Calculated properties

crystal  space group  method  volume [Å³ per atom]
Fe10ZnAl5  I422  r2SCAN meta-GGA  12.7